First-principles data

* Cl-terminated Si0.5Ge0.5(100)-(2×1) (one Cl per dimer atom) after adsorption of 1.6 O atoms/nm², simulation cell with a 1.23 nm² cross-section parallel to the surface: r2SCAN+rVV10 (remark: a rebuilt layer, which a real surface needn't reach; one random arrangement of the alloy) number of broken back bonds in the cell 2
* rearranged variant of OH/a-SiO2 after 0.7 F-for-OH substitutions per nm², simulation cell with a 1.45 nm² cross-section parallel to the surface: r2SCAN+rVV10 (remark: one patch of a glass that a learned potential made) number of broken back bonds in the cell 0.0
* initially bare amorphous HfO2, after replacing 2.5 O per nm² by 2 F each, 1.20 nm² cell: r2SCAN+rVV10 (remark: a rebuilt layer, which a real surface needn't reach; one patch of a glass that a learned potential made) number of broken back bonds in the cell 3
* hydroxylated α-Al2O3(0001) (15.3 μ-OH nm⁻²) after Cl-for-OH substitution at 15.3 nm⁻², simulation cell with a 1.37 nm² cross-section parallel to the surface: r2SCAN+rVV10 (remark: a rebuilt layer, which a real surface needn't reach) number of broken back bonds in the cell 11